DFT results

compound	case	method	remark	result
amorphous SiO2 surface with an OH density of 4.1 nm⁻²	reaction O-[C4H12NSi]* + Ru(EtCp)(dmpd) → O-Ru(EtCp)* + [C4H12NSi]dmpd (Ru(EtCp)(dmpd) = (2,4-dimethylpentadienyl)(ethylcyclopentadienyl)ruthenium) at a full inhibitor layer of bis(dimethylamino)dimethylsilane (bound by SiMe2(NMe2)2 + H* → SiC4H12N* + C2H7N; 2.1 per nm²), A = 1.45 nm², P = 10 Pa	transition-state theory on HSE06-D3(BJ)//r²SCAN+rVV10	not checked against measurements; from a constrained structure, not a true saddle; one patch of a glass that a learned potential made; the slab has a lower form; with estimated vibrations	log10[k(250 °C)/s⁻¹] for the adsorbed precursor state reacting -27.3
bare Ru(0001) surface	reaction C6H9* + H2 → hexyne + H* at a full inhibitor layer of 3-hexyne (bound by hexyne → C6H9* + ½ H2; 3.2 per nm²), A = 1.57 nm², P = 10 Pa	transition-state theory on rev-vdW-DF2//r²SCAN+rVV10	r2SCAN+rVV10 missed its lab check on layers' densities and losses; a barrierless path may exist; a higher saddle may lie on the way	log10[k(250 °C)/s⁻¹] for the adsorbed precursor state reacting 12.3; base-10 logarithm of the reverse rate coefficient in s⁻¹ at 250 °C 9.0; base-10 logarithm of the reactive sticking coefficient, 250 °C -11.7
O-Ru(PhEt)(Et-chd·H)* on a-TiO2 (4.1 OH per nm²), formed by reaction of Ru(PhEt)(Et-chd) with O-H*	reaction Ru(PhEt)(Et-chd·H)* + H2 → RuH(PhEt)(Et-chd·H)* + H* (with that H on an atom that held the fragment), A = 1.46 nm², P = 10 Pa	transition-state theory on rev-vdW-DF2//r²SCAN+rVV10	not checked against measurements; a lower path may exist; one patch of a glass that a learned potential made; the precursor's own reaction is doubtful; with estimated vibrations	log10[k(250 °C)/s⁻¹] for the adsorbed precursor state reacting -0.5
bare Mo(110) surface	reaction [C2H5O]* + MoO2Cl2 → Cl* + [C2H5O]MoO2Cl* at a full inhibitor layer of ethanol (bound by EtOH → C2H5O* + ½ H2; 5.9 per nm²), A = 1.54 nm², P = 10 Pa	transition-state theory on rev-vdW-DF2//r²SCAN+rVV10	not checked against measurements; from a constrained structure, not a true saddle; the adsorbed precursor is ionized, so this holds only at about one per cell; the top may be a constrained point on the way into the layer; with estimated vibrations	log10[k(400 °C)/s⁻¹] for the adsorbed precursor state reacting 7.2
amorphous MoO3 slab with a surface OH density of 4.1 per nm², modeling the native oxide on molybdenum	reaction [C4H9S]* + MoCl5 → Cl* + [C4H9S]MoCl4 at a full inhibitor layer of butanethiol (bound by BuSH + OH* → C4H9S* + H2O; 4.1 per nm²), less one molecule per cell,, A = 1.46 nm², P = 10 Pa	transition-state theory on rev-vdW-DF2//r²SCAN+rVV10	not checked against measurements; one patch of a glass that a learned potential made; with estimated vibrations	log10[k(400 °C)/s⁻¹] for the adsorbed precursor state reacting 7.7
amorphous Si3N4 with 4.3 NH2 and 4.3 NH per nm²	reaction N-H* + RuCpEt(CO)2 → N-RuEt(CO)2* + CpH (RuCpEt(CO)2 = dicarbonyl(cyclopentadienyl)(ethyl)ruthenium) at a full inhibitor layer of acetic acid (bound by AcOH + NH2* → C2H3O2* + NH3; 4.3 per nm²), less one molecule per cell,, 1.16 nm² cell, gas at 10 Pa	transition-state theory on HSE06-D3(BJ)//r²SCAN+rVV10	not checked against measurements; its edge-sharing tetrahedra may be unusually reactive; one patch of a glass that a learned potential made; the slab has a lower form; with estimated vibrations	log10[k(250 °C)/s⁻¹] for the adsorbed precursor state reacting -11.5
Cu2O(100) with bridging OH at an areal density of 5.6/nm², standing in for copper's native oxide	reaction Hf(OiPr)4 → Hf(OiPr)3* + OiPr* (with further changes of bonds; Hf(OiPr)4 = tetraisopropoxohafnium), A = 1.43 nm², P = 10 Pa	transition-state theory on optB88-vdW//r²SCAN+rVV10	r2SCAN+rVV10 missed its lab check on sticking probabilities; a lower path may exist; crowded by its periodic images; includes a rearrangement of the surface; with estimated vibrations	log10[k(250 °C)/s⁻¹] for the adsorbed precursor state reacting 6.4
amorphous HfO2 surface with an OH density of 6.7 nm⁻²	reaction O-H* + MoO2Br2 → O-MoOBr2(OH)*, A = 1.19 nm², P = 10 Pa	transition-state theory on rev-vdW-DF2//r²SCAN+rVV10	this method missed its lab check on sticking probabilities; one patch of a glass that a learned potential made	log10[k(250 °C)/s⁻¹] for the adsorbed precursor state reacting 10.1
amorphous Al2O3 with 7.2 OH per nm²	reaction O-H* + MoO2Cl2 → O-MoO2Cl* + HCl at a full inhibitor layer of butylphosphonic acid (bound by BuPO3H2 + OH* → PC4H10O3* + H2O; 5.4 per nm²), less one molecule per cell,, 1.11 nm² cell, gas at 10 Pa	transition-state theory on optB88-vdW//r²SCAN+rVV10	not checked against measurements; a higher saddle may lie on the way; one patch of a glass that a learned potential made; the reference layer relaxed to a lower form; the slab has a lower form; with estimated vibrations	log10[k(400 °C)/s⁻¹] for the adsorbed precursor state reacting 6.2
bare W(110) surface	reaction [C3H8N]* + HfCp(NMe2)3 → NMe2* + [C3H8N]Hf(C5H5)(NMe2)2* (HfCp(NMe2)3 = (cyclopentadienyl)tris(dimethylamido)hafnium) at a full inhibitor layer of trimethylamine (bound by NMe3 → C3H8N* + ½ H2; 3.4 per nm²), A = 1.48 nm², P = 10 Pa	transition-state theory on rev-vdW-DF2//r²SCAN+rVV10	not checked against measurements; from a constrained structure, not a true saddle; with estimated vibrations	log10[k(250 °C)/s⁻¹] for the adsorbed precursor state reacting -23.1
Si(100)-(2×1):H with one H per dimer atom	reaction MoOF4 → MoOF4* (in which the surface's Si-H bond parts), A = 1.18 nm², P = 10 Pa	transition-state theory on optB88-vdW//r²SCAN+rVV10	r2SCAN+rVV10 missed its lab check on sticking probabilities; a higher saddle may lie on the way; a spin crossing wasn't calculated; an electron probably moves on adsorption; its electronic state is in doubt; the path was followed in a higher electronic state; with estimated vibrations	log10[k(250 °C)/s⁻¹] for the adsorbed precursor state reacting 0.8
amorphous WO3 with 4.1 OH/nm² (model of the native oxide on W)	reaction [C2H3O2]* + Ru(EtCp)2 → EtCp* + [C2H3O2]Ru(EtCp) (Ru(EtCp)2 = bis(ethylcyclopentadienyl)ruthenium) at a full inhibitor layer of acetic acid (bound by AcOH + OH* → C2H3O2* + H2O; 3.4 per nm²), less one molecule per cell,, A = 1.46 nm², P = 10 Pa	transition-state theory on optB88-vdW//r²SCAN+rVV10	not checked against measurements; a higher saddle may lie on the way; an inhibitor lifts off the surface, over an unknown barrier; from a constrained structure, not a true saddle; its electronic state is in doubt; may be too low, as electrons probably enter the slab's coarsely sampled conduction band; one patch of a glass that a learned potential made; with estimated vibrations	log10[k(250 °C)/s⁻¹] for the adsorbed precursor state reacting -9.5
amorphous Ta2O5 with 4.7 OH per nm²	reaction Ru(EtCp)(dmpd) → Ru(EtCp)* + dmpd* (Ru(EtCp)(dmpd) = (2,4-dimethylpentadienyl)(ethylcyclopentadienyl)ruthenium), 1.27 nm² cell, gas at 10 Pa	transition-state theory on optB88-vdW//r²SCAN+rVV10	r2SCAN+rVV10 missed its lab check on sticking probabilities; a lower path may exist; one patch of a glass that a learned potential made; the slab has a lower form; with estimated vibrations	log10[k(250 °C)/s⁻¹] for the adsorbed precursor state reacting -12.5
bare (100) face of TiN	reaction [C5HF6O2]* + MoO2Cl2 → Cl* + [C5HF6O2]MoO2Cl* at a full inhibitor layer of hexafluoroacetylacetone (enol) (bound by Hhfac → C5HO2F6* + ½ H2; 2.8 per nm²), A = 1.78 nm², P = 10 Pa	transition-state theory on optB88-vdW//r²SCAN+rVV10	not checked against measurements; its electronic state is in doubt; with estimated vibrations	log10[k(400 °C)/s⁻¹] for the adsorbed precursor state reacting -8.0
wurtzite-type CoO(0001) surface with a bridging OH coverage of 5.7 nm⁻² (model of the native oxide of Co)	reaction HfCl4 → HfCl3* + Cl* at a full inhibitor layer of butanethiol (bound by BuSH + OH* → C4H9S* + H2O; 5.7 per nm²), less one molecule per cell,, A = 1.40 nm², P = 10 Pa	transition-state theory on HSE06-D3(BJ)//r²SCAN+rVV10	not checked against measurements; from a constrained structure, not a true saddle; the top may be a constrained point on the way into the layer; with estimated vibrations	log10[k(250 °C)/s⁻¹] for the adsorbed precursor state reacting -3.5
bare Cu(111) surface	reaction Hf(OtBu)4 → C16H35HfO4* + H* (by C-H scission; Hf(OtBu)4 = tetrakis(tert-butoxo)hafnium) at a full inhibitor layer of butylphosphonic acid (bound by BuPO3H2 → PC4H10O3* + ½ H2; 5.4 per nm²), less one molecule per cell,, A = 1.48 nm², P = 10 Pa	transition-state theory on optB88-vdW//r²SCAN+rVV10	not checked against measurements; a surface atom is drawn up, over an unknown barrier; from a constrained structure, not a true saddle; the inhibitors move aside, over an unknown barrier; the reference layer relaxed to a lower form; with estimated vibrations	log10[k(250 °C)/s⁻¹] for the adsorbed precursor state reacting -17.2
amorphous InGaZnO4 surface with an OH density of 6.9 nm⁻²	reaction HfCl4 → HfCl3* + Cl* at a full inhibitor layer of aniline (bound by aniline + OH* → C6H6N* + H2O; 4.3 per nm²), less one molecule per cell,, A = 1.16 nm², P = 10 Pa	transition-state theory on HSE06-D3(BJ)//r²SCAN+rVV10	not checked against measurements; from a constrained structure, not a true saddle; one patch of a glass that a learned potential made; the slab has a lower form; with estimated vibrations	log10[k(250 °C)/s⁻¹] for the adsorbed precursor state reacting 6.3
bare Co(0001) surface	reaction Ru(EtCp)2 → Ru(EtCp)* + EtCp* (Ru(EtCp)2 = bis(ethylcyclopentadienyl)ruthenium) at a full inhibitor layer of butanethiol (bound by BuSH → C4H9S* + ½ H2; 6.1 per nm²), less one molecule per cell,, A = 1.47 nm², P = 10 Pa	transition-state theory on optB88-vdW//r²SCAN+rVV10	not checked against measurements; a structure isn't fully relaxed; a surface atom is drawn up, over an unknown barrier; an inhibitor lifts off the surface, over an unknown barrier; from a constrained structure, not a true saddle; includes a rearrangement of the surface; the inhibitors move aside, over an unknown barrier; with estimated vibrations	log10[k(250 °C)/s⁻¹] for the adsorbed precursor state reacting -33.4